Simulation summary

r2SCAN meta-GGA predicts that RbNaV2O6 in P-1 has a net magnetic moment μ of 0.00 Bohr magnetons per atom. r2SCAN meta-GGA gives HfO2 in R-3 a net magnetic moment μ of 0.00 Bohr magnetons per atom. DFT-LDA predicts that RhPb3 in I-42m has a net magnetic moment μ of 0.00 Bohr magnetons per atom. GGA-PBE predicts that Y2Ni2In in Cmmm has a net magnetic moment μ of 0.00 Bohr magnetons per atom. r2SCAN meta-GGA gives Cs2NbHO3 in I4mm a net magnetic moment μ of 0.00 Bohr magnetons per atom. r²SCAN+D4 gives C5H6OS2 in P21 a net magnetic moment μ of 0.00 Bohr magnetons per atom. r2SCAN meta-GGA predicts that Be3NbN3 in P63/mmc has a net magnetic moment μ of 0.00 Bohr magnetons per atom. r2SCAN meta-GGA gives PaPtGe in P63mc a net magnetic moment μ of 0.00 Bohr magnetons per atom.